DFT results

Task: estimate the HSE06 result for SnGaZn<sub>2</sub>Cd<sub>4</sub>La<sub>2</sub> (space group C222, no. 21).
Answer: average volume per atom 24.0 A^3/atom

Q: What does GGA-PBEsol give for LaLiTe<sub>2</sub> (space group P3m1, no. 156)?
A: The electron effective mass is 0.76 m_0.

Q: What does HSE06 give for ordered Ga<sub>0.5</sub>Al<sub>0.5</sub>N (space group P4/mmm, no. 123) (external pressure of 12 GPa)?
A: The average volume per atom is 8.4 A^3/atom.

Task: estimate the PET-OMAD-S (machine-learned potential) result for InZnBa<sub>2</sub> (space group Fm-3m, no. 225).
Answer: lowest zone-centre optic mode frequency (negative when imaginary) 50.07 1/cm